Q: What does r²SCAN give for the (100) surface plane of half-Heusler MgPtSb [F-43m, No. 216]?
A: The electron work function is 4.49 eV.